First-principles data

As substituting for Si at the Σ5 (210)[001] symmetric tilt grain boundary in diamond-cubic Si, substituting on the most open Si site, charge +1, one solute atom per 0.99 nm²
functional: r2SCAN
remark: not checked against measurements; no finite-size charge correction
solute segregation energy, referenced to a substitutional site in bulk Si (negative values favour segregation): 0.04 eV